Calculated properties

| compound | space group | functional | result |
|---|---|---|---|
| Ba2CuPt3Si4 | P-4m2, No. 115 | r2SCAN meta-GGA | average atomic basin volume of barium from Bader analysis 22.7 Å³; average atomic basin volume of platinum from Bader analysis 24.7 Å³; average atomic basin volume of copper from Bader analysis 15.1 Å³; average atomic basin volume of silicon from Bader analysis 15.2 Å³ |
| Ni3C | P6322 | r2SCAN meta-GGA | ⟨ε_2^inter⟩ (800–2500 nm) 35 |